compound  space group  system  method  remark  result  experiment
MgCu2PbTe4  #82  -  PET-MAD-S 1.6 (machine-learned potential)  -  volume 31.0 Å^3/atom  -
Sc5In2N7  #71  -1.6% uniaxial strain along [100]  PBEsol  -  lattice parameter a 3.160 Å; b 4.552 Å; lattice constant c 22.38 Å; volumetric mass density 5.700 g/cm³; mean nearest-neighbour (NN) spacing 2.220 Å; minimum distance from Sc to its nearest neighbors 2.183 Å  -
YCd2InO5  #194  -  PBEsol  -  frequency of the lowest Γ-point optical mode (negative values denote imaginary frequencies) 19.88 cm^-1  -
HgBa2CoO4  #123  -  PBEsol  -  volumetric mass density 7.137 g/cm³; mean nearest-neighbour (NN) spacing 2.144 Å; lattice parameter a 3.753 Å; lattice constant c 9.878 Å; average Co-site bond length (4 nearest neighbors) 1.877 Å  -
Mg2OsH6  Fm-3m  -1.5% biaxial strain in the (111) plane  GW (G₀W₀@PBE)  -  calculated Eg^dir 4.689 eV  -
Zn3S2Se  #156  +1.2% biaxial strain in the (11-20) plane  PBE+D3(BJ)  -  conduction-band effective mass 0.14 m₀  -
LaPt5  #191  -0.8% uniaxial strain along [1-100]  PBEsol  -  calculated band gap 0.00 eV  unstrained LaPt5 (CaCu5 type, P6/mmm): band gap = 0 eV (a metal, no gap)
indium monosulfide (InS)  -  atomically thin sheet, -0.8% uniaxial strain in its plane, at right angles to a shortest lattice vector  HSE06  -  EA 4.26 eV  -
Ba2BiTaO6  #148  -  MACE-MPA-0 (machine-learned potential)  -  volume 16.3 Å^3/atom  -
zinc oxide (ZnO)  -  -2% uniaxial strain along [1-100]  SevenNet-l3i5 (machine-learned potential)  -  frequency of the lowest Γ-point optical mode (negative values denote imaginary frequencies) 88.92 cm^-1  -
wurtzite SiGe  P63mc  +4.5% biaxial strain in the (0001) plane  SCAN  -  total energy per atom referenced to zero strain 51.38 meV per atom; avg. in-plane stress (+ = tension) 8.280 GPa  -
AgMo3  #221  -  EAM (force field)  without LO-TO splitting  highest optical phonon frequency at Γ 204 cm^-1  -